Calculated properties

Task: estimate the HISS result for monoclinic yttrium manganese gallium boride Y2Mn2Ga2B (C2/m, #12) (+0.5% (100) biaxial strain) (remark: doubtful: it relaxed to a cell whose proportions differ from the given one's by over 8%).
Answer: atomic volume 17 A^3/atom